rhombohedral Hg3SeTe4Zn2 in R3m, #160, -0.5% biaxial strain in the (0001) plane by Stillinger-Weber (force field) => total energy per atom referenced to zero strain 0.358 meV atom⁻¹, mean in-plane stress σ∥ (positive = tensile) -0.380 GPa
pyrite-type MgTe2 in Pa-3, +3% biaxial strain in the (111) plane by MACE-MPA-0 (machine-learned potential) => total energy per atom referenced to zero strain 11.07 meV atom⁻¹, mean in-plane stress σ∥ (positive = tensile) 1.873 GPa
monoclinic Co2Fe3Ni in P2/m, #10, +2% biaxial strain in the (100) plane by MEAM (force field) => total energy per atom referenced to zero strain 9.976 meV atom⁻¹, mean in-plane stress σ∥ (positive = tensile) 6.590 GPa
monoclinic Ag3Cu2NiSn2 in Pm, #6, -0.75% biaxial strain in the (001) plane by PET-OMat-S (machine-learned potential) => total energy per atom referenced to zero strain 0.648 meV atom⁻¹, mean in-plane stress σ∥ (positive = tensile) -0.813 GPa
orthorhombic ReB4 (rhenium tetraboride) in Immm, #71, +1.5% biaxial strain in the (010) plane by MACE-MPA-0 (machine-learned potential) => total energy per atom referenced to zero strain 7.199 meV atom⁻¹, mean in-plane stress σ∥ (positive = tensile) 9.040 GPa
tetragonal PbTiO3 (lead(II) titanate) in P4mm, #99, +2.4% biaxial strain in the (100) plane by WC => total energy per atom referenced to zero strain 7.895 meV atom⁻¹, mean in-plane stress σ∥ (positive = tensile) 4.054 GPa
cubic AlGa3N4 in P-43m, #215, +2% biaxial strain in the (001) plane by PET-OMat-S (machine-learned potential) => total energy per atom referenced to zero strain 7.280 meV atom⁻¹, mean in-plane stress σ∥ (positive = tensile) 5.017 GPa
rhombohedral Co4GeSi3 in R3, #146, +1.5% biaxial strain in the (0001) plane, other dimensions held by SevenNet-0 (machine-learned potential) => total energy per atom referenced to zero strain 6.534 meV atom⁻¹, mean in-plane stress σ∥ (positive = tensile) 5.981 GPa
wurtzite ZnS in P63mc, +0.75% uniaxial strain along [0001] by Stillinger-Weber (force field) => total energy per atom referenced to zero strain 0.226 meV atom⁻¹, uniaxial tensile stress (negative in compression) 0.477 GPa
SrYCo4C4 in F222, -1% biaxial strain in the (001) plane by PET-OMat-S (machine-learned potential) => total energy per atom referenced to zero strain 1.738 meV atom⁻¹, mean in-plane stress σ∥ (positive = tensile) -2.396 GPa
trigonal Ge2Si3Sn in P3m1, #156, +2.25% uniaxial strain along [1-100] by GGA-PBE => total energy per atom referenced to zero strain 3.761 meV atom⁻¹, uniaxial tensile stress (negative in compression) 2.378 GPa
tetragonal ZrO2 (zirconium(IV) oxide) in P42/nmc, #137, -1.6% biaxial strain in the (001) plane by GGA-PBEsol => total energy per atom referenced to zero strain 10.85 meV atom⁻¹, mean in-plane stress σ∥ (positive = tensile) -9.574 GPa
orthorhombic AlAs2Ga3Sb2 in Pmm2, #25, +3% biaxial strain in the (100) plane by GGA-PBEsol => total energy per atom referenced to zero strain 16.47 meV atom⁻¹, mean in-plane stress σ∥ (positive = tensile) 3.325 GPa
rhombohedral Hf3N8Sn3 in R-3m, #166, -1% biaxial strain in the (11-20) plane by GGA-PBE => total energy per atom referenced to zero strain 3.152 meV atom⁻¹, mean in-plane stress σ∥ (positive = tensile) -3.759 GPa
LuAu2In in Fm-3m, +3% biaxial strain in the (001) plane by SevenNet-l3i5 (machine-learned potential) => total energy per atom referenced to zero strain 8.408 meV atom⁻¹, mean in-plane stress σ∥ (positive = tensile) 2.180 GPa
GeSb2S4 in R3m, -0.5% uniaxial strain along [0001] by r2SCAN+rVV10 => total energy per atom referenced to zero strain 0.052 meV atom⁻¹, uniaxial tensile stress (negative in compression) -0.136 GPa
hexagonal CdPbSc4 in P-6m2, #187, +1% uniaxial strain along [1-100] by PET-MAD-S 1.6 (machine-learned potential) => total energy per atom referenced to zero strain 0.530 meV atom⁻¹, uniaxial tensile stress (negative in compression) 0.778 GPa
cubic As3In4Sb in P-43m, #215, +3% biaxial strain in the (001) plane by GFN1-xTB (tight binding) => total energy per atom referenced to zero strain 5.245 meV atom⁻¹, mean in-plane stress σ∥ (positive = tensile) 0.956 GPa
MgZn2O3 in P3m1, -0.75% biaxial strain in the (0001) plane by r²SCAN => total energy per atom referenced to zero strain 1.032 meV atom⁻¹, mean in-plane stress σ∥ (positive = tensile) -1.789 GPa
NiO in R-3m, -2.4% biaxial strain in the (11-20) plane by rigid-ion Morse (force field) => total energy per atom referenced to zero strain 13.49 meV atom⁻¹, mean in-plane stress σ∥ (positive = tensile) -10.14 GPa
STaTe, freestanding sheet, +2% biaxial strain in its plane by SevenNet-0 (machine-learned potential) => total energy per atom referenced to zero strain 3.512 meV atom⁻¹, mean normal membrane stress (tension positive) 0.772 N/m
hexagonal GeSi in P-6m2, #187, -0.5% biaxial strain in the (10-10) plane by r²SCAN => total energy per atom referenced to zero strain 0.754 meV atom⁻¹, mean in-plane stress σ∥ (positive = tensile) -1.044 GPa
orthorhombic BrCsI5RbSi in Imm2, #44, +2.4% biaxial strain in the (001) plane by SevenNet-0 (machine-learned potential) => total energy per atom referenced to zero strain 1.294 meV atom⁻¹, mean in-plane stress σ∥ (positive = tensile) 0.186 GPa
monoclinic AlAs2Ga2P in Pm, #6, +2% biaxial strain in the (001) plane, other dimensions held by GFN1-xTB (tight binding) => total energy per atom referenced to zero strain 7.856 meV atom⁻¹, mean in-plane stress σ∥ (positive = tensile) 2.689 GPa